{"formula": "Ga3Al2AsNP3", "sg": "C2221, No. 20", "case": "+0.5% biaxial strain in the (001) plane", "xc": "PET-MAD-S 1.6 (machine-learned potential)", "energy relative to the unstrained cell [meV/atom]": 0.451, "mean in-plane stress, positive in tension [GPa]": 0.757}
{"formula": "TiVNb2S8", "sg": "P-3m1, No. 164", "xc": "DFT-LDA", "density of states within about 0.4 eV of the Fermi level [states/eV per atom]": 0.559, "spin polarisation near the Fermi level [%]": 7.49, "largest spin moment on one atom [μB]": 0.688}